DFT results

pristine Ru(0001), reaction [C2H3O2]* + Ru(dmbd)(CO)3 → [C2H3O2]Ru(dmbd)(CO)2* + CO (Ru(dmbd)(CO)3 = tricarbonyl(2,3-dimethylbutadiene)ruthenium) at a full inhibitor layer of acetic acid (bound by AcOH → C2H3O2* + ½ H2; 7.6 per nm²), 1.57 nm² cell by optB88-vdW//r²SCAN+rVV10 (remark: not checked against measurements) → reaction energy (from the separated reactants to the adsorbed products) 1.58 eV, reaction energy (from the separated reactants to the separated products) 1.62 eV
amorphous InGaZnO$_{4}$ with 6.9 OH/nm², full inhibitor layer of aniline (bound by aniline + OH* → C6H6N* + H2O), 1.16 nm² cell, 4.3 molecules per nm² by rev-vdW-DF2//r²SCAN+rVV10 (remark: r2SCAN+rVV10 missed its lab check on layers' densities and losses; one patch of a glass that a learned potential made; sensitive to the site; the slab has a lower form) → mean reaction energy per molecule -0.02 eV, reaction energy of putting back the most weakly held molecule 0.18 eV
monoclinic HfO$_{2}$, vacancy on the oxygen sublattice (VO), charge +1, spin 1/2, on the O site with 3 Hf at a mean 2.08 Å, about C1 symmetry, nucleus: Hf with 6 O at 2.03 to 2.22 Å, 3.44 Å from the atom with the most spin by r²SCAN on HSE06 geometries → net spin on the atom (in its Voronoi cell) 0.184 electrons
a-SiO$_{2}$ (4.1 Si-CH$_{3}$/nm²), C atom (in C3H6O2; bonded to 2 O and C, and to C of the surface) of reacted EtCOOH (turned into C4H9O2 (with CH3 from the slab, on Si)), coverage 0.69 per nm² by r²SCAN on r²SCAN+rVV10 geometries (remark: one small patch, and a learned potential made the glass; other products may be lower) → Bader charge of C (ground state) 1.01 e, Bader charge of C (with the core hole, counting its charge) -0.05 e, adsorbate's gain of Bader electrons with the core hole (which overstates the charge transfer) 0.62